Calculated properties

## monoclinic Ba7Ir6O19 (201) (No. 12), top layer BaO, then Ir
DFT-r2SCAN results
mean of the two principal surface stresses (tension positive): 0.3 N/m

## trigonal WSeS (0001) (No. 164), top layer Se, then W
r2SCAN+rVV10 results
γ_surf: 0.20 J m-2

## monoclinic Zn3Mo2O9 (No. 11), H interstitial (H_i)
DFT-HSE06 results
donor level (1+/0) above E_v: 3.31 eV
donor level (1+/0) below E_c: 1.19 eV
acceptor level (0/1-) above E_v: 4.05 eV
acceptor level (0/1-) below E_c: 0.44 eV

## hexagonal MoS2 (0001) (No. 194), top layer S, then Mo
r2SCAN+rVV10 results
cleavage energy: 15.8 meV Å⁻²
mean of the two principal surface stresses (tension positive): 0.0 N/m

## orthorhombic MoO3 (111) (No. 63), top layer a half-occupied layer of O, then O and O, from the bulk band edges
DFT-r2SCAN results
E_vac − E_CBM: 6.34 eV
experiment: MoO3 (Pnma): electron affinity = 6.4 eV

## MgNb2O6 (P42/mnm), (001) surface, ending in half a plane of MgO2 over NbO2
DFT-r2SCAN results
mean of the two principal surface stresses (tension positive): -2.1 N/m

## orthorhombic Ti3GeO8 (No. 21), Ge vacancy (VGe), optimal growth conditions for forming the defect
r2SCAN with HSE06 band edges results
remark: further charges may be stable
formation energy with the Fermi level at midgap: 4.60 eV

## orthorhombic ErAuAl (001) (No. 62), top layer Er, then Au
DFT-r2SCAN results
vacuum work function: 3.38 eV

## trigonal Sr2Zn2O2SeS (No. 156), Se vacancy (VSe)
r2SCAN with HSE06 band edges results
transition level (2+/0) above E_v: 1.54 eV
transition level (2+/0) below E_c: 1.56 eV
acceptor level (0/1-) above E_v: 2.92 eV
acceptor level (0/1-) below E_c: 0.18 eV

## InAlN2 (Pmc21), N vacancy, site 2a at 0 0.19 0.59
r2SCAN with HSE06 band edges results
remark: further charges may be stable
triple donor level (3+/2+) above E_v: 0.35 eV
triple donor level (3+/2+) below E_c: 2.15 eV
double donor level (2+/1+) above E_v: 0.37 eV
double donor level (2+/1+) below E_c: 2.13 eV
donor level (1+/0) above E_v: 2.48 eV
donor level (1+/0) below E_c: 0.03 eV

## orthorhombic Ra2B5O9I (No. 34), Be at the B position (BeB), 4c position, (x, y, z) = (0.18, 0.3, 0.5)
DFT-HSE06 results
remark: further charges may be stable
acceptor level (0/1-) above E_v: 0.61 eV
acceptor level (0/1-) below E_c: 4.73 eV

## chalcopyrite AgGaTe2, Ga on the Te site (GaTe)
DFT-HSE06 results
free-to-bound emission linewidth at 300 K (electron capture in charge state 0): 0.25 eV